Simulation summary

Compound & Space group & Case & Theory & Remark & Result \\
\hline
Hg2CdTeSeS & Cc & - & r2SCAN & - & E$_{form}$ -0.38 eV atom⁻¹ \\
GaSiAs & Cmc21 & - & HSE06 & - & calculated bandgap 1.35 eV \\
NaAgAl$_{2}$O$_{4}$ & Pc & (010)-oriented surface & r2SCAN & - & ionisation energy 4.94 eV \\
Rb$_{2}$Ba$_{22}$Si$_{8}$O$_{39}$ & P4/m & native oxygen interstitial (O$_{\mathrm{i}}$) & r2SCAN & may include the filling of a band & binding energy of a single interstitial O atom 0.56 eV \\
Al(TeO$_{3}$)(OH) & P2$_{1}$/m & - & r²SCAN+D4 & - & E$_{form}$ -1.90 eV atom⁻¹ \\
Pr2SeS2 & Pnma & - & r²SCAN+rVV10 & - & mean atomic volume 25.1 Å³ per atom \\
CuO & P-1 & - & r²SCAN+U+rVV10 & - & magnetic energy difference ΔE = E$_{other}$ − E$_{FM}$ (lowest-energy other order) -63.4 meV per magnetic atom \\
NaBa$_{2}$La$_{4}$Zn$_{14}$Al$_{6}$ & I4/mmm & - & r²SCAN+rVV10 & - & mean atomic volume 22.1 Å³ per atom \\
SrAgAsO$_{4}$ & Cmcm & - & HSE06 & - & E$_{form}$ -1.71 eV atom⁻¹ \\
Pb$_{2}$Sb$_{3}$O$_{9}$Br & P-3 & (0001)-oriented surface & HSE06, as a correction to r²SCAN+rVV10 & - & IP_HSE06 7.63 eV; E$_{vac}$ − E$_{CBM}$ (HSE06, most stable face) 4.71 eV \\
Ti$_{4}$Ge$_{7}$TcF$_{32}$ & P1 & - & r²SCAN+U+rVV10 & - & mass per unit volume 3.85 g cm⁻³; energy relative to competing phases 49 meV per atom \\
K$_{2}$MgNiSi$_{2}$O$_{7}$ & P312 & (10-10)-oriented surface & r²SCAN+U & - & specific surface energy 0.75 J/m2 \\